SnTe2 (Pa-3), started as Pbca by r2SCAN+rVV10 => energy relative to the pyrite structure 0.000 meV/atom
nickel diselenide (Pbca, orthorhombic) by PET-OMat-S (machine-learned potential) (remark: doubtful: it includes the strain energy of another functional's geometry) => energy relative to the pyrite structure 0.230 meV/atom